Simulation summary

[PBEsol on HSE06 geometries] hexagonal La2O3 (P-3m1), F on O's site next to Hf on La's site, charge -1, spin 1/2, on the O site with 6 La at a mean 2.73 Å, about C1 symmetry, nucleus: La with 7 O at 2.32 to 2.79 Å, 6.68 Å from the atom with the most spin (remark: the cell is far too small for this state; the isotropic part lacks core polarization): isotropic ¹³⁹La hyperfine coupling a = 23.8 MHz, axial ¹³⁹La hyperfine coupling b (A∥ = a + 2b) = -0.37 MHz